Simulation summary

crystal  symmetry  case  experimental value  functional  result
Ca9C2Sb2Te  No. 164  -  -  r2SCAN  mass density 3.33 g cm⁻³; formation energy ΔE_cp relative to the most competing phases 74 meV per atom; cohesive energy E_c 3.68 eV/atom
Ti2MnFeRuCu  No. 129  -  -  r2SCAN  mass density 7.45 g cm⁻³; formation energy ΔE_cp relative to the most competing phases 61 meV per atom; cohesive energy E_c 4.91 eV/atom; DOS at the Fermi level 0.70 per eV per atom
Hf2VAu  No. 129  -  -  r2SCAN  mass density 13.43 g cm⁻³; formation energy ΔE_cp relative to the most competing phases 49 meV per atom; cohesive energy E_c 5.50 eV/atom; DOS at the Fermi level 0.67 per eV per atom
CoRu3  P-3m1  -  -  r2SCAN  mass density 11.62 g cm⁻³; formation energy ΔE_cp relative to the most competing phases 61 meV per atom; cohesive energy E_c 5.84 eV/atom; DOS at the Fermi level 0.85 per eV per atom
Ta4Mo2C5  R-3m  -  -  r2SCAN  mass density 12.76 g cm⁻³; formation energy ΔE_cp relative to the most competing phases 20 meV per atom; cohesive energy E_c 7.90 eV/atom; DOS at the Fermi level 0.33 per eV per atom
CaMn2F6  No. 164  -  -  r2SCAN+U  mass density 4.00 g cm⁻³
BaSr2MoSe6  No. 2  -  -  r2SCAN  mass density 5.05 g cm⁻³; formation energy ΔE_cp relative to the most competing phases 46 meV per atom; cohesive energy E_c 4.26 eV/atom
Cu2PF  P1  -  -  r2SCAN+rVV10  mass density 5.44 g cm⁻³; formation energy ΔE_cp relative to the most competing phases 72 meV per atom; cohesive energy E_c 4.02 eV/atom; DOS at the Fermi level 0.26 per eV per atom
CrSe  No. 131  -  CrSe (P63/mmc): density = 6.1 g/cm³  r2SCAN  mass density 4.56 g cm⁻³; cohesive energy E_c 3.58 eV/atom
CaMg2I6  No. 162  -  -  r2SCAN  mass density 4.27 g cm⁻³; formation energy ΔE_cp relative to the most competing phases 55 meV per atom; cohesive energy E_c 2.84 eV/atom
Ir2O3F  No. 4  -  -  r2SCAN  mass density 11.25 g cm⁻³; formation energy ΔE_cp relative to the most competing phases 134 meV per atom; cohesive energy E_c 4.86 eV/atom; DOS at the Fermi level 0.35 per eV per atom
VCu2Au  No. 129  -  -  r2SCAN  mass density 11.47 g cm⁻³; formation energy ΔE_cp relative to the most competing phases 79 meV per atom; cohesive energy E_c 3.97 eV/atom; DOS at the Fermi level 0.50 per eV per atom
Sc4AsTe3  Cmmm  -  -  r2SCAN  mass density 5.44 g cm⁻³; formation energy ΔE_cp relative to the most competing phases 49 meV per atom; cohesive energy E_c 4.62 eV/atom; DOS at the Fermi level 0.54 per eV per atom
IrMo3Te5  No. 2  no spin  -  r2SCAN+rVV10  mass density 7.50 g cm⁻³; cohesive energy E_c 4.50 eV/atom
CaGeO4  No. 19  -  -  r2SCAN  mass density 4.08 g cm⁻³; formation energy ΔE_cp relative to the most competing phases 88 meV per atom; cohesive energy E_c 4.92 eV/atom
TlSbO3  R-3  -  -  r2SCAN  mass density 6.79 g cm⁻³; cohesive energy E_c 4.03 eV/atom
CrGa4Ge  C2/m  -  -  r2SCAN  mass density 6.09 g cm⁻³; formation energy ΔE_cp relative to the most competing phases 66 meV per atom; cohesive energy E_c 3.14 eV/atom; DOS at the Fermi level 0.15 per eV per atom
Ba3BiP  No. 62  -  -  r2SCAN+rVV10  mass density 5.01 g cm⁻³; formation energy ΔE_cp relative to the most competing phases -6 meV per atom; cohesive energy E_c 3.77 eV/atom
Co6RhPt  No. 187  -  -  r2SCAN  mass density 11.44 g cm⁻³; formation energy ΔE_cp relative to the most competing phases 17 meV per atom; cohesive energy E_c 4.98 eV/atom; DOS at the Fermi level 0.81 per eV per atom
Y3HfPt4PbBi3  No. 23  -  -  r2SCAN  mass density 11.67 g cm⁻³; formation energy ΔE_cp relative to the most competing phases 14 meV per atom; cohesive energy E_c 5.33 eV/atom; DOS at the Fermi level 0.00 per eV per atom
Sr2Y2O5  No. 2  -  -  r2SCAN  mass density 4.69 g cm⁻³; formation energy ΔE_cp relative to the most competing phases 100 meV per atom; cohesive energy E_c 6.27 eV/atom
CuZn2O3  No. 115  -  -  r2SCAN  mass density 5.84 g cm⁻³; formation energy ΔE_cp relative to the most competing phases 42 meV per atom; cohesive energy E_c 3.87 eV/atom
Ca5GeP2  No. 14  -  -  r2SCAN  mass density 2.65 g cm⁻³; formation energy ΔE_cp relative to the most competing phases 33 meV per atom; cohesive energy E_c 3.71 eV/atom
Hf2ZrNi9  P-3m1  -  -  PBEsol  mass density 10.79 g cm⁻³; formation energy ΔE_cp relative to the most competing phases 37 meV per atom; DOS at the Fermi level 0.28 per eV per atom